Calculated properties

crystal	system	theory	remark	result
gaseous Se(NMe2)2	name: bis(dimethylamido)selenium	ωB97M-V//ωB97X-D3(BJ)	the ion is at best metastable	contribution of selenium 4p atomic orbitals to the molecular orbital holding the excess electron in the relaxed anion 42 %; contribution of nitrogen 2p atomic orbitals to the molecular orbital holding the excess electron in the relaxed anion 40 %; contribution of hydrogen 1s atomic orbitals to the molecular orbital holding the excess electron in the relaxed anion 7 %; weight of the relaxed anion's excess-electron orbital outside the span of the occupied free-atom shells 4 %; RMS orbital radius of the additional electron in the relaxed negative ion 2.1 Å
gaseous Se(OH)(OiPr)	name: hydroxo(isopropoxo)selenium	ωB97M-V//ωB97X-D3(BJ)	-	contribution of selenium 4p atomic orbitals to the molecular orbital holding the excess electron in the relaxed anion 59 %; contribution of oxygen 2p atomic orbitals to the molecular orbital holding the excess electron in the relaxed anion 35 %; RMS orbital radius of the additional electron in the relaxed negative ion 1.8 Å